Computed values

* adsorbate-free W(100), one impact of a neutral 25 eV He atom, at normal incidence, lateral offsets 1.45 Å and 1.70 Å from two W atoms at the top, surface at 0 K: DFT (r2SCAN) (remark: not checked against measurements; one trajectory, not a mean; too near zero to tell its sign) reaction energy for initial slab + free projectile → relaxed slab + outgoing species at rest -0.11 eV
* second transition state in the aqueous cleavage of the Si-O bond of Si(OH)3-OB(OH)2 (a cluster model of borosilicate glass) by H2PO4⁻, 3 further explicit waters, etchant at 1 mol/L, associative path; at this point: Si-O breaks and H transfer: B3LYP-D4/C-PCM d(Si–O) for the bond to the leaving group 1.884 Å, imaginary frequency (absolute value) 697 cm-1
* hydroxylated bixbyite Y2O3(111), with 3.1 bridging OH per nm², surface O atom (bonded to H and Y, and to Al of the adsorbate; 1.0 Å above the adsorbate-free surface's top heavy atom) beside the adsorbed product of the step O-H* + AlMe3 → O-AlMe2* + CH4, coverage 0.52 per nm²: r2SCAN on r2SCAN+rVV10 geometries (remark: the product may have lower forms) O Bader charge (ground state) -1.47 e, Bader charge on O in the core-hole state, including the charge of the hole -0.86 e
* CH3C(O)CHCCH2 adsorbed on Al/Ru-terminated RuAl(110): rev-vdW-DF2 adsorption zero-point energy difference, adsorbed minus free state 0.03 eV, net charge of the adsorbed species by Bader analysis -1.21 e, work-function difference between the surface with and without the adsorbate, one adsorbate per 1.01 nm² -0.74 eV, top harmonic vibrational frequency of the adsorbed species 3044 cm-1